First-principles data

Compound  Symmetry  Case  Theory  Remark  Result
Al9Mn2  P21/c  (010)-oriented surface, terminated by a half-occupied layer of Al, with Al, MnAl, Al, Al, Al, MnAl, Al, 2 Al and Al beneath  r2SCAN  -  μ_loc (topmost Mn atoms) 3.33 μ_B
Cu2O  Pn-3m  pair made of interstitial H and Cl replacing O (H_i–Cl_O)  HSE06  the host may rearrange around Cl_O(-1)  E_bind for (Cl_O-H_i)′ from Cl_O′ + H_i^{×} (positive = bound) 1.09 eV
NiPdTi4  P4/mmm  (001)-oriented surface, terminated by a half-occupied layer of Pd, with Ti beneath  r2SCAN  -  azimuthally averaged tensile surface stress 2.4 N/m
Ba2ZnS3  Pnma  (101) surface, ending in Ba over 2 S and BaS  r2SCAN+rVV10  -  offset of occupied surface levels above the VB edge 0.44 eV; azimuthally averaged tensile surface stress -0.1 N/m